La2O2S(0001) on top of LiRhO2(10-14)
functional: r²SCAN+rVV10 with HSE06 band edges
Ev(La2O2S) - Ev(LiRhO2): -0.499 eV
Ec(La2O2S) - Ec(LiRhO2): 0.202 eV

CaF2(110) on top of AlSb(110)
functional: r²SCAN+rVV10 with HSE06 band edges
Ev(CaF2) - Ev(AlSb): -5.69 eV
Ec(CaF2) - Ec(AlSb): 2.25 eV

Fm-3m RbCl(110) on Fd-3m Ag2MoO4(110)
functional: r²SCAN+rVV10 with HSE06 band edges
Ev(RbCl) - Ev(Ag2MoO4): -0.998 eV
Ec(RbCl) - Ec(Ag2MoO4): 1.80 eV

Li2S(111) on top of TlBiS2(0001)
functional: r²SCAN+rVV10 with HSE06 band edges
Ev(Li2S) - Ev(TlBiS2): -1.58 eV
Ec(Li2S) - Ec(TlBiS2): 2.35 eV

Pnma SrSnO3(001) on I-42d CuGaSe2(110)
functional: r²SCAN+rVV10 with HSE06 band edges
Ev(SrSnO3) - Ev(CuGaSe2): -2.92 eV
Ec(SrSnO3) - Ec(CuGaSe2): -0.709 eV

SrHfO3(001) on top of Ga2AsP(100) [zincblende (110)]
functional: r²SCAN+rVV10 with HSE06 band edges
Ev(SrHfO3) - Ev(Ga2AsP): -3.46 eV
Ec(SrHfO3) - Ec(Ga2AsP): 0.520 eV

MgIn2S4(100) on top of MgSc2S4(100)
functional: r²SCAN+rVV10 with HSE06 band edges
Ev(MgIn2S4) - Ev(MgSc2S4): -0.0880 eV
Ec(MgIn2S4) - Ec(MgSc2S4): 0.0307 eV

MgBr2(0001) on top of Mg4Nb2O9(0001)
functional: r²SCAN+rVV10 with HSE06 band edges
Ev(MgBr2) - Ev(Mg4Nb2O9): -1.48 eV
Ec(MgBr2) - Ec(Mg4Nb2O9): -1.26 eV

ZrMo2O8(11-1) on top of Nb2O5(111)
functional: r²SCAN+rVV10 with HSE06 band edges
Ev(ZrMo2O8) - Ev(Nb2O5): 0.0746 eV
Ec(ZrMo2O8) - Ec(Nb2O5): 0.298 eV

MgCl2(0001) on top of LaBr3(10-11)
functional: r²SCAN+rVV10 with HSE06 band edges
Ev(MgCl2) - Ev(LaBr3): -1.24 eV
Ec(MgCl2) - Ec(LaBr3): 1.36 eV

tetragonal BaTiO3(110) on top of ZnSe(110)
functional: r²SCAN+rVV10 with HSE06 band edges
Ev(BaTiO3) - Ev(ZnSe): -2.60 eV
Ec(BaTiO3) - Ec(ZnSe): -1.65 eV

Fm-3m MgSe(100) on I41/amd TiO2(112)
functional: r²SCAN+rVV10 with HSE06 band edges
Ev(MgSe) - Ev(TiO2): 2.44 eV
Ec(MgSe) - Ec(TiO2): 1.38 eV